DFT results

compound  space group  functional  remark  enthalpy of mixing ΔH_mix from the Pm end members Zr4Rh3Co and Zr4Ir3Co [meV/atom]
Zr8Ir3Rh3Co2  Cm  DFT-LDA  doubtful: it includes the strain energy of another functional's geometry  -8.778